crystal & symmetry & theory & result \\
\hline
Au$_{2}$Fe$_{3}$ & P4/mmm, tetragonal & MACE-MPA-0 (machine-learned potential) & E$_{f}$ 0.17 eV atom⁻¹ \\
Co2NbGe2 & I4/mmm & PBEsol & min. optical phonon freq. at Γ (imag. as negative) 133.0 cm^-1 \\